Q: What does r²SCAN+rVV10 give for the non-polar Pbcn phase of HfO2 with 3.12% of the cations replaced by In and 3.12% by Ta (0 GPa, Hf30InTaO64 quasirandom supercell, single configuration)?
A: The average Bader charge of In is 2.04 e, the average Bader charge of Hf is 2.74 e, the average Bader charge of Ta is 3.06 e and the average Bader charge of O is -1.36 e.